DFT results

formula & space group & theory & net magnetic moment [μB/atom] \\
\hline
In2MoO5 & C2/c, no. 15 & r2SCAN meta-GGA & 0.00 \\